## substrate-free HfO₂ film 8 cation layers thick, cut parallel to the (100) plane of the tetragonal P42/nmc crystal, indexed with a = 3.6 Å, b = 3.6 Å, c = 5.2 Å, coverage of 3 HCl per 37 Å² on each surface
r²SCAN+rVV10 results
remark: not checked against measurements
mean cation q_Bader (cation layer 1 from the surface, two-face average): 2.59 e
mean cation q_Bader (cation layer 2 from the surface, two-face average): 2.66 e
mean cation q_Bader (cation layer 3 from the surface, two-face average): 2.67 e
mean cation q_Bader (cation layer 4 from the surface, two-face average): 2.68 e